r2SCAN+rVV10 predicts that the (11-20) NaPrSnSe3 surface (P3m1, trigonal) has a surface energy of 0.72 J/m². r²SCAN predicts that the (0001) Pd3RuO8 surface (R-3m, rhombohedral) has a surface energy of 1.04 J/m². r2SCAN+rVV10 gives the (0001) CsSr2As surface (R-3m, rhombohedral) (another cut) a surface energy of 0.20 J/m². r²SCAN predicts that the (112) SnGe2Si surface (I-42d, tetragonal) (remark: may be polar) has a surface energy of 1.07 J/m².